B2 ScAl
functional: GGA-PBEsol
rise of pressure for each kelvin at fixed volume and 300 K by PBEsol: 3.14 MPa/K
absolute value of the change of pressure for each kelvin at fixed volume and 300 K by PBEsol: 3.14 MPa/K

LaFePO (space group P4/nmm)
functional: GGA-PBEsol
rise of pressure for each kelvin at fixed volume and 300 K by PBEsol: 2.40 MPa/K
absolute value of the change of pressure for each kelvin at fixed volume and 300 K by PBEsol: 2.40 MPa/K

Mg2Pd2In (space group P4/mbm)
functional: GGA-PBEsol
rise of pressure for each kelvin at fixed volume and 300 K by PBEsol: 3.95 MPa/K

NaBaOs4P4 (space group Cmmm)
functional: GGA-PBEsol
rise of pressure for each kelvin at fixed volume and 300 K by PBEsol: 2.60 MPa/K
absolute value of the change of pressure for each kelvin at fixed volume and 300 K by PBEsol: 2.60 MPa/K

CaTaN2 (space group R-3m)
functional: GGA-PBEsol
rise of pressure for each kelvin at fixed volume and 300 K by PBEsol: 5.41 MPa/K

NbSb2 (space group C2/m)
functional: GGA-PBEsol
rise of pressure for each kelvin at fixed volume and 300 K by PBEsol: 2.48 MPa/K
absolute value of the mean linear thermal expansion at 300 K by PBEsol: 7.9 10⁻⁶/K

PaBO4 (space group I41/amd)
functional: GGA-PBEsol
rise of pressure for each kelvin at fixed volume and 300 K by PBEsol: 2.95 MPa/K

Ho3MgC (space group Pm-3m)
functional: GGA-PBEsol
rise of pressure for each kelvin at fixed volume and 300 K by PBEsol: 1.67 MPa/K
absolute value of the change of pressure for each kelvin at fixed volume and 300 K by PBEsol: 1.67 MPa/K

Y2S3 (space group C2/m)
functional: GGA-PBEsol
rise of pressure for each kelvin at fixed volume and 300 K by PBEsol: 1.48 MPa/K
absolute value of the change of pressure for each kelvin at fixed volume and 300 K by PBEsol: 1.48 MPa/K

Zr2CS MAX phase
functional: GGA-PBEsol
rise of pressure for each kelvin at fixed volume and 300 K by PBEsol: 3.36 MPa/K
absolute value of the mean linear thermal expansion at 300 K by PBEsol: 6.3 10⁻⁶/K

Hf4Zr4N (space group P3m1)
functional: GGA-PBEsol
rise of pressure for each kelvin at fixed volume and 300 K by PBEsol: 2.22 MPa/K
absolute value of the change of pressure for each kelvin at fixed volume and 300 K by PBEsol: 2.22 MPa/K

rocksalt ScSb
functional: GGA-PBEsol
rise of pressure for each kelvin at fixed volume and 300 K by PBEsol: 2.28 MPa/K
absolute value of the change of pressure for each kelvin at fixed volume and 300 K by PBEsol: 2.28 MPa/K

ScNi2Ga (space group Fm-3m)
functional: GGA-PBEsol
rise of pressure for each kelvin at fixed volume and 300 K by PBEsol: 6.24 MPa/K

LiAg7 (space group Fm-3m)
functional: GGA-PBEsol
rise of pressure for each kelvin at fixed volume and 300 K by PBEsol: 5.43 MPa/K
product of the bulk modulus and the squared mean linear expansion at 300 K by PBEsol: 30.8 J/(m³ K²)

NbB2 (space group R-3m)
functional: GGA-PBEsol
rise of pressure for each kelvin at fixed volume and 300 K by PBEsol: 3.99 MPa/K

ZrP (space group Fm-3m)
functional: GGA-PBEsol
rise of pressure for each kelvin at fixed volume and 300 K by PBEsol: 3.67 MPa/K
absolute value of the mean linear thermal expansion at 300 K by PBEsol: 8.5 10⁻⁶/K

Na3NdBi2 (space group P-3m1)
functional: GGA-PBEsol
rise of pressure for each kelvin at fixed volume and 300 K by PBEsol: 2.55 MPa/K
adiabatic warming under pressure at 300 K by PBEsol: 16.8 K/GPa

RhAs (space group Pnma)
functional: GGA-PBEsol
rise of pressure for each kelvin at fixed volume and 300 K by PBEsol: 5.46 MPa/K

fluorite-type YH2
functional: GGA-PBEsol
rise of pressure for each kelvin at fixed volume and 300 K by PBEsol: 1.68 MPa/K
absolute value of the mean linear thermal expansion at 300 K by PBEsol: 7.0 10⁻⁶/K

monoclinic AlNbO4 (space group C2/m)
functional: GGA-PBEsol
rise of pressure for each kelvin at fixed volume and 300 K by PBEsol: 1.95 MPa/K

LaAl2Si2 (space group P-3m1)
functional: GGA-PBEsol
rise of pressure for each kelvin at fixed volume and 300 K by PBEsol: 2.29 MPa/K
absolute value of the mean linear thermal expansion at 300 K by PBEsol: 9.9 10⁻⁶/K

MnP-type PdGe (space group Pnma)
functional: GGA-PBEsol
rise of pressure for each kelvin at fixed volume and 300 K by PBEsol: 5.05 MPa/K

CaPdAs (space group P-6m2)
functional: GGA-PBEsol
rise of pressure for each kelvin at fixed volume and 300 K by PBEsol: 2.12 MPa/K

PdP2 (space group I-42d)
functional: GGA-PBEsol
rise of pressure for each kelvin at fixed volume and 300 K by PBEsol: 2.07 MPa/K

YThCTe (space group R3m)
functional: GGA-PBEsol
rise of pressure for each kelvin at fixed volume and 300 K by PBEsol: 2.62 MPa/K
absolute value of the change of pressure for each kelvin at fixed volume and 300 K by PBEsol: 2.62 MPa/K

SrAg2Si2 (space group I4/mmm)
functional: GGA-PBEsol
rise of pressure for each kelvin at fixed volume and 300 K by PBEsol: 3.74 MPa/K

Hf6Zr2N (space group P-3m1)
functional: GGA-PBEsol
rise of pressure for each kelvin at fixed volume and 300 K by PBEsol: 2.32 MPa/K
absolute value of the change of pressure for each kelvin at fixed volume and 300 K by PBEsol: 2.32 MPa/K

ThAl3 (space group P63/mmc)
functional: GGA-PBEsol
rise of pressure for each kelvin at fixed volume and 300 K by PBEsol: 2.63 MPa/K

LaOsPO (space group P4/nmm)
functional: GGA-PBEsol
rise of pressure for each kelvin at fixed volume and 300 K by PBEsol: 2.37 MPa/K
absolute value of the mean linear thermal expansion at 300 K by PBEsol: 7.0 10⁻⁶/K

LaTc2P2 (space group I4/mmm)
functional: GGA-PBEsol
rise of pressure for each kelvin at fixed volume and 300 K by PBEsol: 2.98 MPa/K

ZrGe (space group Fm-3m)
functional: GGA-PBEsol
rise of pressure for each kelvin at fixed volume and 300 K by PBEsol: 2.73 MPa/K

Zr2BS (space group P63/mmc)
functional: GGA-PBEsol
rise of pressure for each kelvin at fixed volume and 300 K by PBEsol: 3.09 MPa/K
absolute value of the mean linear thermal expansion at 300 K by PBEsol: 6.8 10⁻⁶/K